Simulation summary

With r2SCAN meta-GGA, we obtain for a (11-20) slab of Ba-Sr-Mg-In compound BaSr2Mg2In2 (space group R-3m, no. 166) (5.2-Å-thick slab) (remark: doubtful: the average over energy may be far from the value at the Fermi level itself, and can even change the other way) a density of states within about 0.2 eV of the Fermi level of 0.692 states/eV per atom.
Calculations on the (100) surface of Sc4RuCo (space group I422) (15.6 Å film) with GGA-PBEsol yield a density of states within about 0.2 eV of the Fermi level of 0.912 states/eV per atom.
With GGA-PBEsol, we obtain for a (10-10) slab of Ca-Rh-In compound Ca2RhIn3 (space group P6_3/mmc, no. 194) (15.3-Å-thick slab) a density of states within about 0.2 eV of the Fermi level of 0.586 states/eV per atom.
With GGA-PBEsol, we obtain for a (10-10) slab of Sr-Au-Al compound Sr2Au3Al6 (space group P-62m, no. 189) (13.7-Å-thick slab) (remark: doubtful) a density of states within about 0.2 eV of the Fermi level of 0.495 states/eV per atom.
With r2SCAN-L, we obtain for the Nb-Rh-Pt compound NbRhPt3 (space group Cmcm, no. 63) a density of states within about 0.2 eV of the Fermi level of 0.804 states/eV per atom.
Calculations on the Cu-Zn-Bi compound CuZnBi (space group Cmcm, no. 63) with DFT-LDA yield a density of states within about 0.2 eV of the Fermi level of 0.284 states/eV per atom.
With SOGGA, we obtain for Ni3Te2Se4 (space group C2/m, no. 12) a density of states within about 0.2 eV of the Fermi level of 0.562 states/eV per atom.
With DFT-LDA, we obtain for the Mg-Rh-In compound MgRh3In2 (space group P-3m1, no. 164) a density of states within about 0.2 eV of the Fermi level of 0.248 states/eV per atom.
With HISS, we obtain for the (001) surface of Sc3Ag2Ga4 (space group C2/m) (14.5 Å film) a density of states within about 0.2 eV of the Fermi level of 0.311 states/eV per atom.
Calculations on the (110) surface of BeCu (space group Pm-3m) (9.4 Å film) with r2SCAN meta-GGA yield a density of states within about 0.2 eV of the Fermi level of 0.252 states/eV per atom.
Calculations on a (001) slab of Ti-Mo compound Ti5Mo (space group P-1, no. 2) (6.6-Å-thick slab) with HSE06 hybrid DFT yield a density of states within about 0.2 eV of the Fermi level of 1.139 states/eV per atom.
Calculations on a (110) slab of W-Pt-Cu compound WPt2Cu (space group P4/mmm, no. 123) (7.8-Å-thick slab) with r2SCAN meta-GGA yield a density of states within about 0.2 eV of the Fermi level of 0.631 states/eV per atom.